DFT results

crystal  symmetry  method  result
KTlCu2F6  I422  r²SCAN+U  K-site Vzz -0.094 ×10²¹ V/m²; EFG asymmetry parameter η at the K site 0.00; modulus of the potassium nuclear quadrupole coupling e²Qq/h 0.138 MHz; highest-frequency K NQR line 0.069 MHz; Tl-site Vzz -0.82 ×10²¹ V/m²; EFG asymmetry parameter η at the Tl site 0.00
CaY2Pd  P4/mmm  DFT-r2SCAN  Ca-site Vzz -1.81 ×10²¹ V/m²; EFG asymmetry parameter η at the Ca site 0.00; modulus of the calcium nuclear quadrupole coupling e²Qq/h 1.79 MHz; highest-frequency Ca NQR line 0.383 MHz; Y-site Vzz 0.45 ×10²¹ V/m²; EFG asymmetry parameter η at the Y site 0.00